Within r²SCAN, the recoil ejection of N from the surface of initially bare Mo(100), then modified (added N: 7.6 per nm²) (kick along the outward normal to the N atom, which has 4 N-Mo bonds to the surface and lies 0.03 Å below the highest atom, 0.79 nm² cell at 0 K) is found to have a mean N–Mo anchoring bond length, pre-kick of 2.12 Å, a QTAIM charge of the kicked N atom prior to the kick of -1.29 e and a mean Bader charge on the bonded Mo neighbors before the kick of 0.64 e.